First-principles data

Crystal & System & Functional & Remark & Initial-state O 1s binding-energy shift (relative to its element's mean in the defect-free film) [eV] & Initial-state O 1s binding-energy shift (relative to the same atom without the defect) [eV] \\
\hline
low-density amorphous InGaZnO$_4$ (5.53 g/cm³) & O atom (bonded to 2 In and 2 Zn; 2.67 Å from the defect) at an O vacancy holding two H (charge +2; as one H on metal and a hydroxyl; the missing O was bonded to 2 In, 1 Ga and 1 Zn; nearest metals Ga at 1.7 Å, Zn at 2.0 Å, In at 2.6 Å, In at 2.9 Å and Ga at 3.1 Å) & r2SCAN & not checked against measurements; a learned potential made the glass; without the cell's charged background, about 0.2 eV higher per unit of positive charge; with the core hole its sign may differ & 0.35 & 0.34 \\
amorphous indium-zinc oxide (1:3 In:Zn) & O atom (bonded to 1 In and 3 Zn; 3.72 Å from the defect) at interstitial H (charge +1; as a hydroxyl; nearest metals Zn at 2.4 Å, Zn at 2.4 Å, Zn at 2.4 Å, In at 2.5 Å and In at 2.7 Å) & r2SCAN & not checked against measurements; a learned potential made the glass; without the cell's charged background, about 0.2 eV higher per unit of positive charge; with the core hole its sign may differ & -0.04 & 0.10 \\